Calculated properties

At the PET-OMAD-S (machine-learned potential) level, PtAu in R-3m, #166 shows a bulk elastic modulus of 218 GPa.
According to GFN1-xTB (tight binding), In7AlN8 in Pm, #6 has a bulk elastic modulus of 79 GPa.
At the LDA level, B1 CdO shows a bulk elastic modulus of 167 GPa. Experiment gives it a bulk modulus of 148 GPa (monteponite, 298 K, isothermal, K' fixed at 4).
According to PBEsol, PbTiO3 in Pm-3m (on the lattice of PbHfO3) has a bulk elastic modulus of 100 GPa. Experimentally, unstrained PbTiO3 (P4mm) has a bulk modulus of 81.56 GPa.
At the PBE level, ZrSi in Fm-3m, #225 (lattice fixed to that of ZrAs) shows a bulk elastic modulus of 98 GPa.
According to PET-OMat-S (machine-learned potential), Pt2Pd2Si3Ge in Pm has a bulk elastic modulus of 150 GPa.
According to PBE, MnAu in Pm-3m, #221 (remark: not the ground state) has a bulk elastic modulus of 114 GPa.
According to PBEsol, Pb2SSe in R-3m, #166 has a bulk elastic modulus of 57 GPa.
At the PBE level, CdHgZnSe3 in P3m1 shows a bulk elastic modulus of 47 GPa.
According to optB88-vdW, 4H-Ge in P63/mmc, #194 has a bulk elastic modulus of 57 GPa. Experimentally, Ge (Fd-3m) has a bulk modulus of 77 GPa (experimental reference value).
According to PET-OMAD-S (machine-learned potential), ZnPbPAs in I212121, #24 has a bulk elastic modulus of 57 GPa.
At the LDA level, Heusler LiPd2Ge in Fm-3m, #225 shows a bulk elastic modulus of 157 GPa.
At the PET-OMat-S (machine-learned potential) level, In2PSb in R3m, #160 shows a bulk elastic modulus of 43 GPa.
At the r2SCAN+D3(BJ)-ATM level, GaS in R-3m, #166 shows a bulk elastic modulus of 34 GPa. In the lab, GaS (P63/mmc) shows a bulk modulus of 37 GPa.
At the PET-OMAD-S (machine-learned potential) level, Hf2TaC3 in Immm, #71 shows a bulk elastic modulus of 257 GPa.
At the PBEsol level, Sr2HfSnO6 in P4/m shows a bulk elastic modulus of 161 GPa.
At the PBEsol level, AuZn3 in Pm-3m, #221 (lattice fixed to that of AuCu3) shows a bulk elastic modulus of 227 GPa.
According to SevenNet-0 (machine-learned potential), MgHg2S2Se in P3m1, #156 has a bulk elastic modulus of 45 GPa.
According to PET-OMat-S (machine-learned potential), Pd2GeSi in Pmn21 has a bulk elastic modulus of 134 GPa.
At the SevenNet-l3i5 (machine-learned potential) level, Ag2PdSn in Pm, #6 shows a bulk elastic modulus of 95 GPa.
According to PBE, GaAlWO6 in P-421m, #113 has a bulk elastic modulus of 205 GPa.
At the GFN1-xTB (tight binding) level, TiMoS4 in P-6m2, #187 (remark: doubtful: it relaxed to a cell whose proportions differ from the given one's by over 8%) shows a bulk elastic modulus of 55 GPa.
At the PET-OMAD-S (machine-learned potential) level, Cu2Nb3S6Te in Amm2, #38 shows a bulk elastic modulus of 85 GPa.
At the MACE-MPA-0 (machine-learned potential) level, Ba2NdPaO6 in Fm-3m shows a bulk elastic modulus of 114 GPa.
At the MACE-MPA-0 (machine-learned potential) level, CaZrNi6Si4 in P6/mmm shows a bulk elastic modulus of 135 GPa.
At the SevenNet-l3i5 (machine-learned potential) level, AlNbO4 in I-4m2 shows a bulk elastic modulus of 170 GPa.
According to rVV10, BaAlSiH in P3m1, #156 has a bulk elastic modulus of 50 GPa.
According to SevenNet-l3i5 (machine-learned potential), Ca3HgO4 in P4/mmm, #123 has a bulk elastic modulus of 104 GPa.
According to GFN1-xTB (tight binding), SnSi5 in I-4m2, #119 has a bulk elastic modulus of 81 GPa.
According to PBEsol, Al3PAs2 in I-4m2, #119 has a bulk elastic modulus of 77 GPa.
At the PBEsol level, SrHfSe3 in Pm-3m, #221 shows a bulk elastic modulus of 69 GPa.
According to PET-OMAD-S (machine-learned potential), VZr2N3 in P-3m1 has a bulk elastic modulus of 247 GPa.